DFT results

free-standing Hf0.5Zr0.5O2 slab (parent phase: monoclinic P21/c, orientation: (-111), cation layers: 6), alternating Hf/Zr layers, coverage of 2 H2O per 44 Å² surface cell on each side | PBEsol on r²SCAN+rVV10 geometries (remark: not checked against measurements) | energy with respect to the bulk monoclinic (P21/c) phase and isolated H2O at 0 K: 38.3 meV per cation